We ran DFT (r2SCAN) on a Sb dopant on a Sn site (Sb_Sn) in tetragonal perovskite O3SnTi (1 out of 8) and found that its maximum local spin moment is 0.105 μ_B. We ran hybrid DFT (HSE06) on a (110)-oriented surface of Al5Ir4Ti (space group P4/mmm) (d_slab = 6.2 Å) and found that its D(E) averaged from about 0.2 eV below to about 0.2 eV above E_F is 0.475 states/eV per atom.